DFT results

Ba$_3$Te$_2$S (Immm) by r²SCAN and r²SCAN+rVV10 => static dielectric constant κ 14.3
2H-CuGaO2 (P63/mmc) by r2SCAN meta-GGA => static dielectric constant κ 9.8
PuOBr (P4/nmm) by r²SCAN and PBEsol+U => static dielectric constant κ 24.9
ZrCa$_2$S$_4$ (Pbam) by r2SCAN meta-GGA => static dielectric constant κ 36.6
NiSbF$_5$ (P$\bar{1}$) by r²SCAN+U and HSE06 => static dielectric constant κ 11.2
6H-ZnSe (P63mc) by r2SCAN meta-GGA => static dielectric constant κ 9.4 [measured: ZnSe (phase not stated): static permittivity 9.12 (298 K, at 10 kHz)]
phosphorus (Pm) by r²SCAN and r²SCAN+rVV10 => static dielectric constant κ 7.9 [measured: P (yellow, I-43m): static permittivity 4.1 (298 K)]
europium orthotantalate (P2/c) by r²SCAN and HSE06 => static dielectric constant κ 16.1
calcium peroxide (Pna2$_1$) by r2SCAN meta-GGA => static dielectric constant κ 8.8
Ag$_2$BaSiSe$_4$ (I$\bar{4}$2m) by r²SCAN and r²SCAN+rVV10 (remark: has imaginary modes) => static dielectric constant κ 10.6
La$_4$N$_2$TeSe$_2$ (C2/m) by r²SCAN and r²SCAN+rVV10 => static dielectric constant κ 17.5
Ta$_2$Ca$_3$Na$_2$O$_9$ (R32) by r2SCAN meta-GGA => static dielectric constant κ 12.4
Th$_2$S$_5$ (Pbcn) by r2SCAN meta-GGA => static dielectric constant κ 27.0
calcium carbonate (P$\bar{1}$) by r2SCAN meta-GGA => static dielectric constant κ 7.7 [measured: CaCO3 (calcite, R-3c): static permittivity 8 (typical rounded value, at MHz to GHz)]
natrotantite (Ta$_4$Na$_2$O$_{11}$) by r2SCAN meta-GGA => static dielectric constant κ 53.6
Rb$_3$ErP$_2$O$_8$ (P$\bar{3}$m1) by r2SCAN meta-GGA (remark: has imaginary modes) => static dielectric constant κ 10.9
Na4PuO4(OH)3·2H2O (P-1) by r²SCAN and HSE06 => static dielectric constant κ 5.4
MoMgCa$_2$O$_6$ (C2/m) by r2SCAN meta-GGA => static dielectric constant κ 30.9
SnAl$_2$Te (I$\bar{4}$2d) by r²SCAN and r²SCAN+rVV10 => static dielectric constant κ 13.4
AgHg2AlTe4 (I-42m) by r²SCAN and r²SCAN+rVV10 => static dielectric constant κ 17.2
MoN$_2$F$_5$ (Immm) by r²SCAN+U+rVV10 and HSE06 => static dielectric constant κ 4.4
V2O5 (P-1) by r2SCAN meta-GGA => static dielectric constant κ 45.3 [measured: V2O5 (Pmmn): static permittivity 13.84]
FeCuLa$_2$O$_6$ (R$\bar{3}$) by r²SCAN+U and HSE06 => static dielectric constant κ 32.3
Zn2GeSe4 (I-42m) by r2SCAN meta-GGA => static dielectric constant κ 9.5
tetragonal lanthanum oxyfluoride by r2SCAN meta-GGA => static dielectric constant κ 14.2
hexagonal Rb3Sb (P63/mmc) by r²SCAN and r²SCAN+rVV10 => static dielectric constant κ 11.9
ordered BeGe$_{0.5}$Si$_{0.5}$P$_2$ (I$\bar{4}$) by r2SCAN meta-GGA => static dielectric constant κ 10.3
La2WO6 (Pmn21) by r2SCAN meta-GGA => static dielectric constant κ 21.6
Ag$_2$YSbSe$_4$ (P2/m) by r2SCAN meta-GGA => static dielectric constant κ 107.0
Ag$_3$SbS$_4$ (I$\bar{4}$2m) by r2SCAN meta-GGA => static dielectric constant κ 11.3
PdGeS$_3$ (C2/m) by r²SCAN and r²SCAN+rVV10 => static dielectric constant κ 8.2
Mn$_3$KCs$_2$F$_{12}$ (C2/c) by r²SCAN+U and HSE06 => static dielectric constant κ 6.9